Calculated properties

| Crystal | System | Theory | Remark | Initial-state O 1s binding-energy shift (relative to its element's mean in the defect-free film) [eV] | Initial-state O 1s binding-energy shift (relative to the same atom without the defect) [eV] |
|---|---|---|---|---|---|
| amorphous phase of InGaZnO4 (270 K/ps quench) | O atom (bonded to 1 In, 1 Ga and 2 Zn; 3.70 Å from the defect) at an O vacancy holding two H (charge +2; as one H on metal and a hydroxyl; the missing O was bonded to 2 In and 2 Ga; nearest metals Ga at 1.8 Å, In at 2.0 Å, Ga at 2.4 Å, In at 2.6 Å and In at 3.7 Å) | r²SCAN | not checked against measurements; a learned potential made the glass; without the cell's charged background, about 0.2 eV higher per unit of positive charge; with the core hole its sign may differ | 0.58 | 0.21 |
| gallium zinc oxide (amorphous, 5 Ga per 1 Zn) | O atom (bonded to 3 Ga; 2.54 Å from the defect) at interstitial H (charge +1; as a hydroxyl; nearest metals Ga at 2.3 Å, Ga at 2.4 Å, Ga at 2.5 Å, Ga at 2.5 Å and Ga at 3.1 Å) | r²SCAN | not checked against measurements; a learned potential made the glass; without the cell's charged background, about 0.2 eV higher per unit of positive charge; with the core hole its sign may differ | -0.29 | -0.56 |